[r2SCAN] hexagonal YScPt4Al2 in #187, neutral aluminum on the yttrium site (AlY), supercell size: 32 atoms, reference: pure elements: formation energy = 1.83 eV